formula & symmetry & case & theory & result \\
\hline
LaCsTe2 & #59 & - & r2SCAN+rVV10 & energy of formation -1.70 eV/atom \\
InLaTe2 & #166 & - & r2SCAN+rVV10 & shear modulus 18 GPa; Young's modulus 45 GPa \\
Si3Te2O12 & R-3 & - & r2SCAN meta-GGA & hole self-trapping energy 0.81 eV; depth of the self-trapped hole's level 2.18 eV; depth of the level of a hole self-trapped on O 2.18 eV \\
W3Ti2N5 & #38 & - & r2SCAN meta-GGA & density 12.02 g/cm³; cohesive energy 6.70 eV/atom; states at Fermi level 0.243 per eV per atom \\
V7Sc3C8 & #87 & H at an interstitial site (H_i) & r2SCAN meta-GGA & binding energy of one added H atom 0.91 eV; volume that one added H atom takes up 0.5 Å³ \\
Ti2ScZn6O4N5 & #36 & - & HSE06 hybrid DFT & volume 12.2 Å³/atom \\
MgCu2GeO4 & #7 & - & r2SCAN meta-GGA & bulk modulus 102 GPa \\
Cu2Zr2GeSi & #63 & - & r2SCAN meta-GGA & energy of formation -0.67 eV/atom \\
Ga5Cu3Sb2S6 & #217 & - & HSE06 hybrid DFT & computed least direct gap 1.80 eV; computed band gap with spin-orbit coupling 1.71 eV \\
Be5Cd2Hg3Te10 & #122 & - & DD-r2SCANH with spin-orbit coupling & excess of the least direct gap over the band gap by DD-r2SCANH 0.00 eV \\
Mo4AlN6 & #162 & - & r2SCAN meta-GGA & net moment 0.00 μB/atom \\
ZnIr2Co & #225 & - & r2SCAN meta-GGA & largest atomic moment 2.48 μB; magnetisation 0.83 T; size of the spin polarisation at Fermi level 65 %; lead of parallel spins over the best other order 93 meV per magnetic atom \\
Cd2I2BrCl(010) slab & #36 & - & r2SCAN meta-GGA & surface energy 0.02 J/m2 \\
InZn4K3F12 & #229 & start: r²SCAN & GW (G0W0 from r2SCAN) & computed band gap 6.99 eV \\
BiTeSe & #12 & - & HSE06 hybrid DFT & computed least direct gap 0.77 eV \\
MoC (molybdenum monocarbide) & #109 & - & r2SCAN meta-GGA & bulk modulus 367 GPa \\